Computed values

## orthorhombic ZnNiF4 (Cmmm)
r2SCAN+U results
C44: 40.6 GPa
C55: 41.9 GPa
C66: 14.4 GPa

## triclinic Sc3NbMn8 (P1)
r2SCAN meta-GGA results
C44: 57.5 GPa
C55: 61.4 GPa
C66: 64.1 GPa
C14: 1.1 GPa
C15: -0.5 GPa
C16: 1.6 GPa

## rhombohedral Pd3AuBi2Sb6 (R-3)
r2SCAN meta-GGA results
C15: 0.1 GPa

## tetragonal SrMg2GeSi (I4mm)
r2SCAN meta-GGA results
C11: 116 GPa
C12: 14.9 GPa
C13: 27.7 GPa
C33: 108 GPa
C44: 42.4 GPa
C66: 31.6 GPa

## cubic NiInCr4Se8 (F-43m)
r2SCAN meta-GGA results
C11: 110 GPa
C12: 54.5 GPa
C44: 35.4 GPa

## Ti2NbSnN (Cmcm)
r2SCAN meta-GGA results
C44: 35.9 GPa
C55: 59.5 GPa
C66: 97.1 GPa

## VS3 (P21/m)
r2SCAN+rVV10 results
C46: 1.4 GPa

## triclinic C11H12N4 (P-1)
r2SCAN+rVV10 results
C24: -0.9 GPa
C25: 0.0 GPa
C26: -7.8 GPa
C34: -6.3 GPa
C35: -2.1 GPa
C36: -0.4 GPa